| Compound | System | Method | Remark | Result |
|---|---|---|---|---|
| a Si vacancy near the interface of SiO2 on 4H-SiC(1-100) | 2.1 Å into the 4H-SiC from interface 2, at a site bonded to 4 C | r2SCAN | one site in one model; the same calculation in HSE06 missed its lab check | effective correlation energy U (charge -2) 0.52 eV; effective correlation energy U (charge -3) 0.63 eV |
| oxygen interstitial close to the amorphous HfO2/amorphous InGaZnO4 interface | within amorphous InGaZnO4, 4.5 Å off interface 2, attached to 2 O in charge state q = +2, to 1 In and 2 Zn in charge state q = -2 | HSE06 | one site in one model; not converged with the cell's size; this method missed its lab check | effective correlation energy U (charge +1) 0.79 eV |
| W on Hf's site near the interface of amorphous HfO2 on monolayer WSe2 | 2.7 Å into the amorphous HfO2 from interface 1, at a site bonded to 7 O | TASK | one site in one model; the same calculation in HSE06 missed its lab check | effective correlation energy U (charge +1) 0.59 eV |
| gallium vacancy near the heterointerface of pseudomorphic Al0.5Ga0.5N grown on GaN(0001) | 6.2-Å depth in GaN relative to interface 1, (0001) (Ga-polar) GaN face adjoining Al0.5Ga0.5N, bonded to 4 N atoms | HISS | one site in one model; the defect moves or rebonds away from this site; a broken-symmetry spin state; the same calculation in HSE06 missed its lab check | effective correlation energy U (charge +2) -1.04 eV; effective correlation energy U (charge +1) 0.91 eV |
| an O vacancy near the interface of orthorhombic HfO2(100) on amorphous SiO2 | 3.3 Å into the amorphous SiO2 from interface 2, at a site bonded to 2 Si | HSE06 | one site in one model; this method missed its lab check | effective correlation energy U (charge +1) -1.38 eV |
| Zn on Hf's site near the interface of amorphous HfO2 on amorphous InGa3Zn2O8 | 1.7 Å into the amorphous HfO2 from interface 1, at a site bonded to 6 O | r2SCAN | one site in one model; involves a charge at which the stack's own anions bond to each other; not converged with the cell's size; the same calculation in HSE06 missed its lab check | effective correlation energy U (charge -1) -0.64 eV |
| an O vacancy near the interface of amorphous La2O3 on amorphous SiO2 | 4.9 Å into the amorphous La2O3 from interface 1, at a site bonded to 4 La | HISS | one site in one model; includes a wider rearrangement of the stack; the carrier is trapped on other atoms nearby; not converged with the cell's size; the same calculation in HSE06 missed its lab check | effective correlation energy U (charge 0) 0.39 eV; effective correlation energy U (charge -1) 0.23 eV |
| interstitial Zn near the a-SiO2/a-InGaZnO4 interface (model 2) | distance to interface 1 = 0.7 Å, in a-SiO2, CN(O) = 4 at q = +2, CN(O) = 4 at q = 0 | HSE06 | one site in one model; includes a wider rearrangement of the stack; this method missed its lab check | effective correlation energy U (charge +1) -1.38 eV |